formula	space group	method	result
Cs2IrH4F10	P21/c	r2SCAN	Ir atomic magnetic moment μ(Ir) 0.51 Bohr magnetons
monoclinic NaLi3U2Se6	C2/m	r2SCAN	U atomic magnetic moment μ(U) 1.97 Bohr magnetons
cubic Co3InC	Pm-3m	r2SCAN	Co atomic magnetic moment μ(Co) 1.04 Bohr magnetons; In atomic magnetic moment μ(In) -0.04 Bohr magnetons
tetragonal URhGeO	P4/nmm	r2SCAN	U atomic magnetic moment μ(U) 2.04 Bohr magnetons; Rh atomic magnetic moment μ(Rh) 0.05 Bohr magnetons; O atomic magnetic moment μ(O) -0.06 Bohr magnetons
monoclinic Fe2Ni8Al	C2/m	r2SCAN	Fe atomic magnetic moment μ(Fe) 3.07 Bohr magnetons; Al atomic magnetic moment μ(Al) -0.05 Bohr magnetons
tetragonal Fe5Co2	I4/mmm	r2SCAN	Co atomic magnetic moment μ(Co) 2.01 Bohr magnetons
monoclinic KCoB4O6F3	P2_1/c	r2SCAN+U	Co atomic magnetic moment μ(Co) 2.64 Bohr magnetons
trigonal KSrCrCl6	P-31c	r2SCAN+U+rVV10	Cr atomic magnetic moment μ(Cr) 2.75 Bohr magnetons
Co4AmO8	C2/m	r2SCAN+U	Am atomic magnetic moment μ(Am) 4.89 Bohr magnetons
triclinic CuTi3Sn2(PO4)6	P1	r2SCAN+U	Cu atomic magnetic moment μ(Cu) 0.73 Bohr magnetons
tetragonal CmTeCl	P4/nmm	r2SCAN+rVV10	μ_Cm 6.80 Bohr magnetons; Te atomic magnetic moment μ(Te) -0.05 Bohr magnetons
CoNiPd3	P21/m	r2SCAN	Co atomic magnetic moment μ(Co) 2.25 Bohr magnetons; Ni atomic magnetic moment μ(Ni) 0.99 Bohr magnetons
trigonal CsBaPuBr6	P-31c	r2SCAN+U	Pu atomic magnetic moment μ(Pu) 4.81 Bohr magnetons
rhombohedral EuNp4N5	R-3m	r2SCAN	Eu atomic magnetic moment μ(Eu) 6.57 Bohr magnetons
Ag2Ni2AsO6	C2/m	r2SCAN+U	Ag atomic magnetic moment μ(Ag) -0.10 Bohr magnetons; Ni atomic magnetic moment μ(Ni) 1.56 Bohr magnetons
Sc2Mg2InGa	P-6m2	r2SCAN	Sc atomic magnetic moment μ(Sc) 0.07 Bohr magnetons
triclinic C20H18N4NiO6	P-1	r2SCAN+rVV10	Ni atomic magnetic moment μ(Ni) 1.68 Bohr magnetons
CrNi3Pd12	P4/mmm	r2SCAN	Cr atomic magnetic moment μ(Cr) -3.32 Bohr magnetons
tetragonal CeUCu2As2O2	P4mm	r2SCAN	Ce atomic magnetic moment μ(Ce) 0.51 Bohr magnetons; U atomic magnetic moment μ(U) 1.68 Bohr magnetons; Cu atomic magnetic moment μ(Cu) -0.04 Bohr magnetons; O atomic magnetic moment μ(O) -0.04 Bohr magnetons
cubic Ba4Ta3VO12	Im-3m	r2SCAN+U	Ta atomic magnetic moment μ(Ta) -0.08 Bohr magnetons; V atomic magnetic moment μ(V) 2.03 Bohr magnetons
NpOs2Si2	I4/mmm	r2SCAN	Np atomic magnetic moment μ(Np) 3.59 Bohr magnetons; Os atomic magnetic moment μ(Os) -0.09 Bohr magnetons
monoclinic UZrS4	C2/m	r2SCAN+rVV10	U atomic magnetic moment μ(U) 1.84 Bohr magnetons; Zr atomic magnetic moment μ(Zr) 0.05 Bohr magnetons
FeCoRh2	P4/mmm	r2SCAN	Fe atomic magnetic moment μ(Fe) 3.41 Bohr magnetons; Co atomic magnetic moment μ(Co) 2.31 Bohr magnetons; Rh atomic magnetic moment μ(Rh) 1.08 Bohr magnetons
monoclinic Fe2IrPt8	C2/m	r2SCAN	Fe atomic magnetic moment μ(Fe) 3.47 Bohr magnetons; Ir atomic magnetic moment μ(Ir) 0.32 Bohr magnetons